formula  system  functional  remark  result
amorphous HfO2 with 6.7 OH per nm²  reaction AlMe3 → AlMe2* + Me* (AlMe3 = trimethylaluminium), 1.19 nm² cell  r²SCAN+rVV10  one patch of a glass that a learned potential made  d_TS(Al–O) of the bond formed in the reaction 2.54 Å; d_TS(C–Hf) of the bond formed in the reaction 2.50 Å; d_TS(Al–C) of the bond cleaved in the reaction 2.17 Å; lower bound on the magnitude of the imaginary vibrational frequency at the transition state 100 1/cm
OH-terminated α-cristobalite SiO2(101), 4.9 single SiOH/nm²  reaction O-AlEt2* + H2O → O-AlEt(OH)* + C2H6 (co-reactant's ligand exchange; following O-H* + AlEt3 → O-AlEt2* + C2H6; the grafted Al is bonded to one O and one OH of the surface), A = 1.63 nm² per surface cell  r²SCAN+rVV10  -  transition-state interatomic distance of the Al–O bond made in the reaction 1.83 Å; transition-state interatomic distance of the H–O bond made in the reaction 1.40 Å; transition-state interatomic distance of the H–C bond made in the reaction 1.39 Å; TS bond length of the shorter of the two O–H bonds that are cleaved 1.06 Å; TS bond length of the longer of the two O–H bonds that are cleaved 1.26 Å; d(Al–C) at the TS (bond cleaved) 2.10 Å